DFT results

## Zr3NO (R-3), (0001) surface, 10.4 Å film
r2SCAN results
E_vac − EF: 4.20 eV

## lithia (Fm-3m), Sc at the Li position, 1 of 32 replaced
r2SCAN results
lattice parameter a: 4.644 Å
average distance from the impurity site to the 4 nearest atoms: 2.120 Å
relative variation of the volume per atom: 4.728 %

## Rh4CuNiAl6 (C2/m)
HSE06 results
mean atomic volume: 13.0 A^3/atom

## Pb5SSe3Te (Cm)
r2SCAN results
mean atomic volume: 29.9 A^3/atom

## (001)-oriented FeYF6 surface (Fm-3m), thickness t = 8.2 Å
HSE06 results
γ_surf: 0.55 J/m²

## MgCd5Se4Te2 (P3m1), P substituting for Se (site 3 of 4), 1 in 12
OFR2 results
remark: doubtful: it includes the strain energy of another functional's geometry
substitution energy E_sub: 1.96 eV

## Ag3Pd4Te (I4/mmm), neutral Ag on the Te site, 32-site supercell
HSE06 results
density of states N(E) averaged over approximately EF ± 0.4 eV: 0.269 states/eV per atom

## InPt2Pr2, (100) thin film, ca. 8 Å thick
PBEsol results
density of states N(E) averaged over approximately EF ± 0.2 eV: 2.994 states/eV per atom
spin polarization near the Fermi level: 80.26 %
maximum local spin moment: 2.209 μ_B